Computed values

formula & symmetry & system & theory & mean relative phonon linewidth at room temperature (BTE, r2SCAN, one element's mass changed) [%] & relative coherence contribution to the lattice thermal conductivity at room temperature (BTE, r2SCAN, one element's mass changed) [%] & four-phonon contribution to the total scattering rate of heat-carrying phonons at room temperature with one element's mass modified (BTE, r2SCAN) [%] & mean free path above which phonons carry half of the heat at room temperature (Boltzmann transport equation, r²SCAN, altered mass for one element) [nm] \\
\hline
MgVS$_{2}$ & R$\bar{3}$m, rhombohedral & temperature: 300, grain: 20, mass of: V, mass: 24.3 & Boltzmann equation in r2SCAN+rVV10, with V's mass set to 24.3 & 1.02 & 1.68 & 20.4 & 17.3 \\